Calculated properties

With r2SCAN-L, we obtain for Hg replacing Zn (Hg_Zn) in Pt5PdZn2 (Pbam) (1/8 substitution) (remark: doubtful: it includes the strain energy of another functional's geometry) a substitutional energy of 1.54 eV.

With DFT-r2SCAN, we obtain for Pb substituting for Bi in Ti6NbBi (Amm2) (1 in 4) a substitutional energy of 0.15 eV.

Calculations on P substituting for N (5-fold site) in Nb4N5 (I4/m) (1 in 20) with DFT-PBEsol yield a substitutional energy of 2.93 eV.

With r2SCAN+rVV10, we obtain for Ag replacing Ir (Ag_Ir) (next to 6 Ir and 6 Ta) in Ta4Ir5 (I4/mmm) (1/15 substitution) a substitutional energy of 2.64 eV.

With DFT-r2SCAN, we obtain for Pt replacing Ir (Pt_Ir) in Ir2NiGa (Fm-3m) (1/16 substitution) a substitutional energy of -0.24 eV.

With DFT-HSE06, we obtain for Al replacing Hg (Al_Hg) (site 2 of 2) in Hg2SiS4 (I-4) (1/10 substitution) (remark: doubtful: it includes the strain energy of another functional's geometry) a substitutional energy of -0.81 eV.

With DFT-PBEsol, we obtain for Pd replacing Cu (Pd_Cu) in CuAuSn (I4/mmm) (1/10 substitution) a substitutional energy of -0.65 eV.

With DFT (LDA), we obtain for Cd substituting for Cu in RbCu4Se3 (P4/mmm) (1 in 16) (remark: doubtful: it includes the strain energy of another functional's geometry) a substitutional energy of -0.24 eV.

With MACE-MPA-0 (machine-learned potential), we obtain for O substituting for N (next to 6 Hf) in Hf3ZrCN2 (R3m) (1 in 8) a substitutional energy of -1.43 eV.

With r2SCAN+SOC, we obtain for Al replacing Ge (Al_Ge) in TiCoGe (Pnma) (1/8 substitution) (remark: doubtful: it includes the strain energy of another functional's geometry) a substitutional energy of 0.69 eV.

With GAM, we obtain for Sn replacing Ge (Sn_Ge) in ordered Ge0.5Si0.5O2 (I-4) (1/5 substitution) (remark: doubtful: it includes the strain energy of another functional's geometry) a substitutional energy of 0.94 eV.

Calculations on Sc replacing Zr (Sc_Zr) in ZrNi2Al5 (C2/m) (1/4 substitution) with DFT-r2SCAN yield a substitutional energy of 0.45 eV.

With DFT-HSE06, we obtain for Ru replacing vanadium (Ru_V) in kagome-staircase Ni3V2O8 (1/4 substitution) a substitutional energy of 6.88 eV.

With HSE06+D3(BJ), we obtain for Mn replacing In (Mn_In) (site 2 of 2) in In2Te5 (P1) (1/8 substitution) (remark: doubtful: it includes the strain energy of another functional's geometry) a substitutional energy of 0.04 eV.

Calculations on Cl replacing Se (Cl_Se) (next to 6 Pb) in PbSnSe2 (R-3m) (1/16 substitution) with DFT-HSE06 yield a substitutional energy of -0.03 eV.

With DFT-PBEsol, we obtain for Ni substituting for Si in Cr4Al13Si4 (I-4m2) (1 in 8) a substitutional energy of 0.24 eV.